HSE06 hybrid DFT predicts that double perovskite Ca3WO6 has a shortest bond length from Ca to its first coordination sphere of 2.270 Å and a longest Ca bond length in the first coordination shell of 2.755 Å.